DFT results

Formula & Symmetry & Case & Method & Remark & Result \\
\hline
SrTiSi3O9 & P-6c2 & (0001) surface, ending in half a plane of SrTi over 3 O & r2SCAN & - & outer atoms move out from slab middle (Ti) -0.48 Å; outer atoms move out from slab middle (Sr) -0.08 Å \\
Ba2Mg17 & R-3m & (11-20) surface, ending in 2 Mg over Mg & r2SCAN & - & work function 3.59 eV \\
Zn4MnS5 & Cm & (510) surface, ending in Zn4MnS5 over Zn4MnS5, from the bulk band edges & HSE06 & - & electron affinity 3.29 eV \\
Ca2BiF & P21/c & Ca vacancy, site 4e at 0.04 0.24 0.38 & r²SCAN+rVV10 with HSE06 band edges & further charges may be stable & unpaired electrons (charge -1) 1; unpaired electrons (charge -2) 0.00 \\
LiCa₂C₃H & No. 127 & self-trapped hole (STH) & r2SCAN & no self-trapped carrier was found & trapping energy 0.00 eV \\
GaRuSbO₆ (100) surface & No. 102 & terminated by 3 O over GaRuSb & r2SCAN & - & moment within spheres of topmost atoms (Ru) 1.05 μB \\
Ba₂WO₃F₄ & No. 9 & vacancy on the barium sublattice, 4a site, fractional coordinates 0, 0.12, 0, growth limit where the defect forms most readily & r²SCAN with HSE06 band edges & - & formation energy with Fermi level at valence band top (charge +3) -0.70 eV; formation energy with Fermi level at valence band top (charge +1) 3.51 eV; formation energy with Fermi level at valence band top (charge 0) 5.09 eV; formation energy with Fermi level at valence band top (charge -1) 6.29 eV; formation energy with Fermi level at valence band top (charge -2) 8.13 eV \\
Y6Bi5Se & C2/m & (131) surface, ending in Y6Bi5Se over Y6Bi5Se & r²SCAN+rVV10 & - & outer atoms move out from slab middle (Y) -0.18 Å; outer atoms move out from slab middle (Bi) 0.22 Å; outer atoms move out from slab middle (Se) -0.10 Å \\
cattierite (cobalt disulfide) & - & (110)-oriented surface, terminated by S over Co₂S₂ & r2SCAN & - & moment within spheres of topmost atoms (Co) 0.84 μB \\
Ni3Mo2O8(SeO3) & P-1 & (100) surface, ending in O over Ni, O, O and MoO, from the bulk band edges & r²SCAN+U & - & electron affinity 4.03 eV \\
KBOF₂ & No. 14 & - & r²SCAN with HSE06 band edges & only lower bounds & n type limit below conduction band 2.07 eV \\
monoclinic hafnium oxide & No. 14 & complex of a fluorine interstitial defect and magnesium on the hafnium site & r2SCAN & Mg_Hf–F_i(-1) can rearrange into a lower defect; Mg_Hf–F_i can rearrange into a lower defect & metastable transition level above valence band (-1/-2) 1.33 eV \\